- ThPtSn (No. 216): r2SCAN D_calc 11.55 g/cm^3, decomposition energy ΔE_d (compound minus competing phases) -110 meV atom⁻¹, E_coh per atom 6.14 eV per atom
- Zn23GaCr7TaN32 (No. 8): r2SCAN D_calc 5.84 g/cm^3, decomposition energy ΔE_d (compound minus competing phases) 8 meV atom⁻¹, E_coh per atom 3.79 eV per atom
- perovskite potassium tantalate: r2SCAN D_calc 7.01 g/cm^3, E_coh per atom 6.39 eV per atom [experiment: density = 7.015 g/cm³ (cubic, single crystal)]
- Ni8Ti7TaO24 (R3): r2SCAN D_calc 5.61 g/cm^3, decomposition energy ΔE_d (compound minus competing phases) 27 meV atom⁻¹, E_coh per atom 6.10 eV per atom, density of states at the Fermi energy 0.32 per eV per atom
- Pr3CBr5 (No. 12): r2SCAN+rVV10 D_calc 5.12 g/cm^3, decomposition energy ΔE_d (compound minus competing phases) 15 meV atom⁻¹
- Lu5Ge3 (No. 62): r2SCAN D_calc 9.75 g/cm^3, decomposition energy ΔE_d (compound minus competing phases) 52 meV atom⁻¹, E_coh per atom 4.98 eV per atom, density of states at the Fermi energy 0.56 per eV per atom
- La2ReO4Cl2 (No. 65): r2SCAN+rVV10 D_calc 5.76 g/cm^3, decomposition energy ΔE_d (compound minus competing phases) 152 meV atom⁻¹, E_coh per atom 6.19 eV per atom
- TiV5C3 (No. 12): r2SCAN+rVV10 D_calc 5.54 g/cm^3, decomposition energy ΔE_d (compound minus competing phases) 70 meV atom⁻¹, E_coh per atom 6.42 eV per atom, density of states at the Fermi energy 0.56 per eV per atom